{"formula": "clean molybdenum (110) surface", "case": "ordered monolayer of the carboxylic acid C19H38O2 (R-COOH → RCOO* + ½ H2, R = octadecyl), 4.77 molecules/nm², 1 per cell", "xc": "r2SCAN+rVV10 on rev-vdW-DF2 geometries", "remark": "not checked against measurements", "work function of the unfunctionalized surface [eV]": 4.76}
{"formula": "clean copper (111) surface", "case": "ordered monolayer of the thiol C18H38S (R-SH → RS* + ½ H2, R = octadecyl), 4.55 molecules/nm², 1 per cell", "xc": "BEEF-vdW on rev-vdW-DF2 geometries", "remark": "not checked against measurements", "work function of the unfunctionalized surface [eV]": 4.98}
{"formula": "clean ruthenium (0001) surface", "case": "ordered monolayer of the amine C6H7N (R-NH2 → RNH2*, R = phenyl), 4.54 molecules/nm², 2 per cell", "xc": "r2SCAN+rVV10 on rev-vdW-DF2 geometries", "remark": "not checked against measurements", "work function of the unfunctionalized surface [eV]": 5.16}